First-principles data

We ran r2SCAN+U+rVV10 on I₆VZr in #162 and found that its K/μ is 1.58, its longitudinal wave speed c_L is 2.19 km s⁻¹, its transverse sound velocity is 1.28 km s⁻¹, its average sound velocity is 1.42 km s⁻¹, its Debye characteristic temperature is 126 K and its κ_min is 0.24 W/(m·K).
When Ba2PtAu2 in C2/m is calculated with r2SCAN meta-GGA (remark: metallic, and in good metals electrons carry most of the heat), the K/μ is 2.73, the longitudinal wave speed c_L is 2.64 km s⁻¹, the transverse sound velocity is 1.31 km s⁻¹, the average sound velocity is 1.47 km s⁻¹, the Debye characteristic temperature is 141 K and the κ_min is 0.30 W/(m·K).